* monoclinic PtNiSi₂ (P2₁/m): r2SCAN meta-GGA theoretical bandgap energy 0.00 eV